ZrO2 [P4_2/nmc], (001)-plane biaxial strain: +2% by rigid-ion Morse (force field) (remark: doubtful) → energy relative to the unstrained cell 19.68 meV/atom, mean in-plane stress, positive in tension 13.81 GPa
Ni3PtGe4 [Pmc2_1], uniaxially strained by +4.5% along [100] by r²SCAN (remark: doubtful) → energy relative to the unstrained cell 9.807 meV/atom
SnTa3S6 [P6_3/mcm], (11-20)-plane biaxial strain: -2.4% by MACE-MPA-0 (machine-learned potential) → energy relative to the unstrained cell 10.02 meV/atom, mean in-plane stress, positive in tension -3.200 GPa
AlGaO3 [R3m], (0001)-plane biaxial strain: -2% by MACE-MPA-0 (machine-learned potential) → energy relative to the unstrained cell 12.29 meV/atom, mean in-plane stress, positive in tension -9.918 GPa
InYN2 [C2/m], uniaxially strained by -2% along [100] by MACE-MPA-0 (machine-learned potential) → energy relative to the unstrained cell 4.649 meV/atom, uniaxial stress, positive in tension -5.365 GPa
NaZnF3 [Pnma], +3% biaxial strain in the (001) plane by r²SCAN → energy relative to the unstrained cell 7.458 meV/atom, mean in-plane stress, positive in tension 3.634 GPa
ordered Sn0.5Ge0.125Si0.375 [Pm], uniaxially strained by -2% along [010] by PET-OMAD-S (machine-learned potential) → energy relative to the unstrained cell 2.279 meV/atom, uniaxial stress, positive in tension -1.333 GPa
Hf2BiKO6 [Amm2], (001)-plane biaxial strain: +1.5% by PBE (remark: doubtful) → energy relative to the unstrained cell 5.458 meV/atom